Within DFT-PBEsol, scheelite-type LuVO$_4$ (shear strain of +1.5% between the [001] and [100] directions) is found to have a harmonic average of the effective mass of holes over crystal directions of 1.998 m_e, an E$_{strained}$ − E$_{unstrained}$ of 0.473 meV/atom and a shear component of the stress tensor of 0.885 GPa.

orthorhombic Au2 Ba1 Se4 Si1 [I222, No. 23] was studied in LAK, where its harmonic average of the effective mass of holes over crystal directions equals 0.682 m_e.

Within r2SCAN+D4, ZnAl2Se4 [R-3m] (+1% biaxial strain in the (0001) plane) is found to have a harmonic average of the effective mass of holes over crystal directions of 0.720 m_e.

Within GLLB-SC, β-cristobalite SiO$_2$ [I$\bar{4}$2d, No. 122] is found to have a harmonic average of the effective mass of holes over crystal directions of 2.942 m_e.

1T-PtS$_2$ [P$\bar{3}$m1, No. 164] (shear strain of +4.5% between the [11$\bar{2}$0] and [0001] directions) was studied in rVV10 (remark: doubtful: the gap is so narrow that the bands may be inverted), where its harmonic average of the effective mass of holes over crystal directions equals 0.710 m_e.

Within DFT-PBEsol, tetragonal Cu6 Ta1 Te8 V1 [P$\bar{4}$m2, No. 115] is found to have a harmonic average of the effective mass of holes over crystal directions of 0.379 m_e.

orthorhombic Cu1 Li2 S2 Se2 Ta1 [Fmm2, No. 42] was studied in DFT-HSE06 (remark: doubtful), where its harmonic average of the effective mass of holes over crystal directions equals 1.141 m_e.

Within DFT (LDA), triclinic C$_5$H$_3$BrN$_2$O$_2$ [P1, No. 1] (at a pressure of 4 GPa) (remark: doubtful) is found to have a harmonic average of the effective mass of holes over crystal directions of 1.296 m_e.

Within rSCAN, elpasolite Cs$_2$NaYBr$_6$ [Fm$\bar{3}$m, No. 225] (remark: doubtful) is found to have a harmonic average of the effective mass of holes over crystal directions of 1.390 m_e.

Within MS-B86bl, orthorhombic ZnSiN$_2$ (shear strain of +4.5% between the [001] and [100] directions) is found to have a harmonic average of the effective mass of holes over crystal directions of 1.181 m_e.

monoclinic Hg1 Mo1 O4 [C2/c, No. 15] was studied in DFT-PBEsol, where its harmonic average of the effective mass of holes over crystal directions equals 1.324 m_e.

tetragonal Al2 In1 N4 Sc1 [P4/mmm, No. 123] was studied in DFT-PBEsol (remark: doubtful), where its harmonic average of the effective mass of holes over crystal directions equals 0.556 m_e.

Within DFT-PBEsol, Ruddlesden–Popper K$_2$SrTa$_2$O$_7$ (-3% [110] uniaxial strain, lateral dimensions fixed) is found to have a harmonic average of the effective mass of holes over crystal directions of 1.855 m_e, an E$_{strained}$ − E$_{unstrained}$ of 10.73 meV/atom and a longitudinal stress in uniaxial tension (+) or compression (−) of -8.257 GPa.

Within DFT-r2SCAN, monoclinic As2 Ca1 O8 Ti1 [C2/m, No. 12] (remark: doubtful) is found to have a harmonic average of the effective mass of holes over crystal directions of 3.288 m_e.

trigonal Ag2 K1 Se2 Tl1 [P$\bar{3}$m1, No. 164] was studied in GAM (remark: doubtful: the gap is so narrow that the bands may be inverted), where its harmonic average of the effective mass of holes over crystal directions equals 0.609 m_e.

cubic Na1 O12 Pb4 Ta3 [Im$\bar{3}$m, No. 229] was studied in DFT-PBEsol, where its harmonic average of the effective mass of holes over crystal directions equals 0.546 m_e, its polycrystalline shear modulus in the Voigt-Reuss-Hill approximation equals 72.05 GPa, its Young's modulus E in the Hill approximation equals 185.9 GPa, its C$_{11}$ equals 281.9 GPa and its C$_{12}$ equals 80.38 GPa.

hexagonal Cu1 Hf1 La3 S7 [P6$_3$, No. 173] was studied in DFT-PBEsol, where its harmonic average of the effective mass of holes over crystal directions equals 1.304 m_e.

Ga3AlBAs5 [R3m] was studied in DFT-r2SCAN (remark: doubtful: the gap is so narrow that the bands may be inverted), where its harmonic average of the effective mass of holes over crystal directions equals 0.142 m_e.

Within rVV10, orthorhombic Br1 H3 Pb1 [Cmc2$_1$, No. 36] (remark: doubtful) is found to have a harmonic average of the effective mass of holes over crystal directions of 1.005 m_e.

orthorhombic Bi1 Cs4 Cu2 P1 [Amm2, No. 38] was studied in WC, where its harmonic average of the effective mass of holes over crystal directions equals 1.136 m_e.

tetragonal Mg1 S1 Te4 Zn4 [I$\bar{4}$m2, No. 119] (+4.5% uniaxial strain parallel to [110]) was studied in DFT-r2SCAN, where its harmonic average of the effective mass of holes over crystal directions equals 0.298 m_e, its E$_{strained}$ − E$_{unstrained}$ equals 7.484 meV/atom and its longitudinal stress in uniaxial tension (+) or compression (−) equals 2.061 GPa.

A two-dimensional (2D) nanosheet of Ga1 In1 S1 Se1 was studied in GLLB-SC, where its harmonic average of the effective mass of holes over crystal directions equals 0.713 m_e.

rhombohedral Ga1 O3 Y1 [R3c, No. 161] was studied in DFT-PBEsol, where its harmonic average of the effective mass of holes over crystal directions equals 2.412 m_e.

Within r2SCAN+D3(BJ), tetragonal Cs1 Na1 O4 P1 Tl1 [I$\bar{4}$, No. 82] (remark: doubtful) is found to have a harmonic average of the effective mass of holes over crystal directions of 5.457 m_e.

Within GLLB-SC, alpha-CdP$_2$ ((100)-plane biaxial strain: +1%) is found to have a harmonic average of the effective mass of holes over crystal directions of 0.613 m_e.

monoclinic Bi1 H2 Lu1 O2 S2 [Pm, No. 6] was studied in DFT-HSE06 (remark: doubtful), where its harmonic average of the effective mass of holes over crystal directions equals 0.363 m_e.

Hf2TiSiO8 [Cmm2] was studied in mBJ, where its harmonic average of the effective mass of holes over crystal directions equals 2.586 m_e.

La2Te2S [R-3m] was studied in r2SCAN+D4, where its harmonic average of the effective mass of holes over crystal directions equals 1.306 m_e.

Within DFT-r2SCAN, rhombohedral O1 Zn1 [R3m, No. 160] (-3% biaxial strain parallel to (10$\bar{1}$0), zero out-of-plane strain) is found to have a harmonic average of the effective mass of holes over crystal directions of 0.580 m_e, an E$_{strained}$ − E$_{unstrained}$ of 23.57 meV/atom and a mean in-plane stress σ$_∥$ (positive = tensile) of -11.19 GPa. When unstrained O1 Zn1 (wurtzite, P63mc) is measured, the hole mass is 0.6 m_e (298 K).

O1-NiO$_2$ [P$\bar{3}$m1, No. 164] (+3% [0001] uniaxial strain, lateral dimensions fixed) was studied in rVV10 (remark: doubtful: it relaxed to a cell whose proportions differ from the given one's by over 8%), where its harmonic average of the effective mass of holes over crystal directions equals 3.434 m_e, its E$_{strained}$ − E$_{unstrained}$ equals 1.191 meV/atom and its longitudinal stress in uniaxial tension (+) or compression (−) equals 1.175 GPa.

PdTe2Br6 [P-1] was studied in SCAN+rVV10, where its harmonic average of the effective mass of holes over crystal directions equals 1.626 m_e.

monoclinic C$_6$H$_6$BrN [P2$_1$/m, No. 11] (at a pressure of 1.5 GPa) was studied in MS1 (remark: doubtful), where its harmonic average of the effective mass of holes over crystal directions equals 4.370 m_e.